[DFT-LDA] cesium scandium sulfide (CsScS₂) [P6₃/mmc], -3% uniaxial strain along [1-100]: E_strain = 5.581 meV per atom, σ_uniaxial (tensile > 0) = -2.467 GPa